Simulation summary

With GGA-PBEsol, we obtain for a (001) film of NbGe (about 10 Å thick) a density of states within about 0.2 eV of the Fermi energy of 0.516 states/eV per atom.